Simulation summary

When Nowotny–Juza lithium zinc arsenide (at a pressure of 1.5 GPa) is calculated with PBEsol (remark: without LO-TO splitting), the highest optical phonon frequency at Γ is 344 cm^-1. We ran r²SCAN+D3(BJ) on Tl₃Ga₃S₃Te₂Se [P31m] and found that its min. optical phonon freq. at Γ (imag. as negative) is 40.16 cm^-1. We ran r2SCAN on HgPt3Al8 [Pm-3m] (remark: without LO-TO splitting) and found that its highest optical phonon frequency at Γ is 333 cm^-1. We ran r2SCAN on Ru₂Si [P-62m] (cell parameters taken from Co₂Si) (remark: without LO-TO splitting) and found that its highest optical phonon frequency at Γ is 653 cm^-1. We ran vdW-DF2 on LaYIn₂Sc₄Te₄ [I4mm] and found that its average DOS within approximately ±0.4 eV of the Fermi level is 1.062 states/eV per atom. We ran r²SCAN50 on SnHfSi₂O₈ [C2/m] and found that its calculated minimum direct band gap is 8.430 eV. We ran TASK on CuPt-type InGaP₂ (under biaxial strain of +3% in the (10-10) plane, other dimensions fixed) and found that its calculated bandgap is 1.3 eV. Experiment gives unstrained Ga0.5In0.5P (CuPt-ordered, R3m) a band gap of 1.85 eV (298 K, ordered alloy, smallest gap observed). When Li₂Ga₂S₃Se [C2] (strained +2.25% in shear between [001] and [010]) is calculated with optB88-vdW, the calculated bandgap is 2.5 eV. We ran r²SCAN-L on ScAg2Al3 [P6/mmm] (on the lattice of ScCu2Al3) and found that its average DOS within approximately ±0.2 eV of the Fermi level is 0.266 states/eV per atom. We ran PBEsol on W₂NbMo₅ [C2/m] and found that its average DOS within approximately ±0.2 eV of the Fermi level is 0.525 states/eV per atom, its shear modulus (VRH average) is 115.7 GPa, its Hill-averaged Young's modulus is 305.0 GPa, its Hill-averaged Poisson ratio is 0.318, its polycrystalline P-wave velocity is 5.897 km/s and its shear sound speed (polycrystalline) is 3.045 km/s. We ran HSE06 on Zn₂HgSe₃ [I2₁2₁2₁] and found that its calculated bandgap is 0.4 eV. When InBr (indium(I) bromide) [Fm-3m] is calculated with HSE06 (remark: without LO-TO splitting), the highest optical phonon frequency at Γ is 42 cm^-1. We ran PBEsol on MgSeO₄ (magnesium selenate) [I-4] ((001)-plane biaxial strain: -1.5%) and found that its static relative permittivity is 4. We ran MACE-MPA-0+D3(BJ) (machine-learned potential) on wolframite-type scandium niobate (uniaxial [001] strain of +2%, laterally clamped) and found that its strain-induced change in total energy is 4.065 meV atom⁻¹ and its uniaxial stress (tension positive) is 5.455 GPa. When Cs₄HCl₂Br [P2/m] is calculated with vdW-DF-cx (remark: doubtful), the electron effective mass is 1.28 m₀. We ran HSE06 on Sc2CuGa3 [P3m1] and found that its min. optical phonon freq. at Γ (imag. as negative) is 120.0 cm^-1.